We ran DFT-PBEsol on InGa$_3$Al$_2$N$_6$ [P3m1] (+2% biaxial strain in the (11-20) plane) and found that its hole mass (harmonic mean over directions) is 0.624 m_e, its energy relative to the unstrained cell is 10.32 meV/atom and its mean in-plane stress, positive in tension is 7.106 GPa.

When ordered Hf$_{0.25}$Ti$_{0.75}$N [R$\bar{3}$m] is calculated with DFT-PBEsol, the density of states within about 0.2 eV of the Fermi level is 0.389 states/eV per atom.

When PtAu3Bi2Sn2 [P3m1] (at 0.5 GPa) is calculated with PW91, the density of states at the Fermi level is 0.436 states/eV per atom.

We ran DFT-PBE on AgMgN [P6$_3$/mmc] and found that its formation energy is 0.21 eV per atom.

When LuScSi$_2$O$_7$ [C2] (+1.8% shear strain between [010] and [001]) is calculated with HSEsol, the theoretical smallest direct gap is 6.624 eV.

When a 2D form of Ti$_3$S$_5$Te is calculated with DFT-PBE, the mean distance to the nearest neighbour is 2.453 Å, the height between the outermost atoms is 3.258 Å, the lattice constant a is 5.992 Å and the mean distance from the Ti site to its 5 nearest neighbours is 2.425 Å.

When a sheet of SnCrTe3 (on the lattice of GeCrTe3) is calculated with DFT-PBE, the theoretical band gap is 0.00 eV.

When AuCu9Ga2 [P3m1] is calculated with DFT-PBE, the volume is 13.5 Å³ per atom.

We ran DFT-PBEsol on ordered Hf$_{0.5}$Ti$_{0.5}$C [P4/mmm] and found that its density of states within about 0.2 eV of the Fermi level is 0.143 states/eV per atom, its shear modulus (Hill average) is 188.1 GPa, its Young's modulus (Hill average) is 452.9 GPa, its elastic constant C11 is 497.9 GPa, its elastic constant C12 is 155.1 GPa and its elastic constant C13 is 109.7 GPa.

We ran DFT-PBEsol on ZnNi$_2$O$_4$ [Fd$\bar{3}$m] and found that its density is 6.035 g/cm³, its mean distance to the nearest neighbour is 1.939 Å, its lattice constant a is 8.159 Å and its shortest distance from Ni to another atom is 1.936 Å.

When Rh$_2$CoPtAl$_4$ [Cmmm] is calculated with MACE-MPA-0 (machine-learned potential), the bulk modulus is 195 GPa.

We ran DFT-PBEsol on B$_3$Al$_2$NP$_4$ [Cm] and found that its formation energy is -0.18 eV per atom.

We ran MACE-MPA-0 (machine-learned potential) on cubic CaSiO$_3$ perovskite and found that its shear modulus (Hill average) is 169.8 GPa, its Young's modulus (Hill average) is 406.9 GPa, its elastic constant C11 is 369.3 GPa, its elastic constant C12 is 152.3 GPa, its elastic constant C44 is 229.4 GPa and its Poisson's ratio (Hill average) is 0.198.

We ran DFT-PBE on La$_2$NiSiO$_6$ [P4/mmm] and found that its formation energy is -2.59 eV per atom.

We ran DFT-PBEsol on Li3FeN2 [Ibam] (+1.2% uniaxial strain along [010]) and found that its net magnetic moment is 0.13 μB per atom.

When MgY$_4$ScIr$_2$ [R$\bar{3}$m] is calculated with PET-OMat-S (machine-learned potential), the elastic constant C44 is 23.09 GPa, the Poisson's ratio (Hill average) is 0.363, the longitudinal speed of sound in a polycrystal is 3.805 km/s, the transverse speed of sound in a polycrystal is 1.765 km/s and the elastic Debye temperature is 209.0 K.